vdW-DF3-opt1 predicts that monoclinic HfZrSn₂S₈ (space group Cm) has a formation energy per atom of -1.12 eV/atom.

r²SCAN+rVV10 predicts that tetragonal SrIrGe₃ (space group I4mm) has a density of states within about 0.2 eV of the Fermi energy of 0.327 states/eV per atom.

DFT (PBEsol) predicts that rhombohedral ordered Ge₀.₅Si₅.₅C (space group R3m) has a density of states within about 0.4 eV of the Fermi energy of 0.129 states/eV per atom, a G_H of 56.86 GPa, a Young's modulus (Voigt–Reuss–Hill average) of 143.2 GPa, a single-crystal elastic constant C11 of 158.9 GPa, a single-crystal elastic constant C12 of 55.95 GPa and a single-crystal elastic constant C13 of 58.15 GPa.

optB86b-vdW predicts that trigonal ordered TaTe₁.₅Se₀.₅ (space group P3̄m1) has a density of states within about 0.4 eV of the Fermi energy of 0.545 states/eV per atom.

PET-OMAD-S (machine-learned potential) gives monoclinic YAgS₂ (space group P2/m) a bulk modulus B_0 of 58 GPa.

r2SCAN meta-GGA gives cubic InNbF₆ (space group Fm3̄m) an orientationally averaged effective hole mass (harmonic average) of 1.137 m0.

r2SCAN meta-GGA gives rhombohedral LiSnAs (space group R3̄m) ((101̄0) biaxial strain, ε = -3%) an out-of-plane strain normal to (101̄0) of 1.984 %.

DFT (PBEsol) gives rhombohedral RbKPtH₂ (space group R3m) a G_H of 6.01 GPa, a Young's modulus (Voigt–Reuss–Hill average) of 15.93 GPa, a single-crystal elastic constant C11 of 23.51 GPa, a single-crystal elastic constant C12 of 12.90 GPa and a single-crystal elastic constant C13 of 9.24 GPa.

PET-OMat-S (machine-learned potential) gives W2Mo2Ir3Pt (space group Cmm2) a softest optical mode frequency at q = 0 (negative if unstable) of 100.7 cm-1.

PET-OMAD-S (machine-learned potential) predicts that tetragonal MgZrGa₂ (space group P4/mmm) (remark: without LO-TO splitting) has an ω_max(Γ) of 293 cm-1.

BEEF-vdW predicts that hexagonal Sc₃NiGa₃Ge₂ (space group P6̄2m) has a density of states within about 0.2 eV of the Fermi energy of 0.565 states/eV per atom.

r2SCAN meta-GGA predicts that Cs2Sr2AsSb (space group P4mm) has a cell volume per atom of 44.9 Å^3/atom.

HSE06 hybrid DFT predicts that hexagonal WVSi₂ (space group P6̄m2) has a density of states within about 0.2 eV of the Fermi energy of 0.488 states/eV per atom and a mean magnitude of the group velocity on the Fermi surface of 4.195 10⁵ m/s.

PET-OMat-S (machine-learned potential) gives rhombohedral Rb₄BeP₂ (space group R3̄m) a single-crystal elastic constant C44 of 4.84 GPa, a Poisson's ratio ν_H in the Hill approximation of 0.289, a longitudinal sound velocity v_l (polycrystalline) of 3.050 km s⁻¹, a S-wave velocity of the polycrystalline material of 1.663 km s⁻¹ and a Debye temperature from elastic wave velocities of 165.7 K.

r2SCAN meta-GGA predicts that MgLaPd2 (space group P4/mmm) (remark: doubtful) has a density of states within about 0.2 eV of the Fermi energy of 0.378 states/eV per atom.

DFT (PBEsol) gives trigonal TaHfMo₄ (space group P3̄m1) (remark: without LO-TO splitting) an ω_max(Γ) of 227 cm-1.